Calculated properties

## ordered GaSe0.625S0.375 [P3m1, trigonal], under biaxial strain of +2% in the (0001) plane
GLLB-SC results
theoretical Eg (direct): 1.549 eV